Computed values

When low quartz (SiO2) is calculated with r²SCAN (remark: doubtful: it includes the strain energy of another functional's geometry), the relative total energy (P212121 phase taken as zero) is -6.96 meV/atom.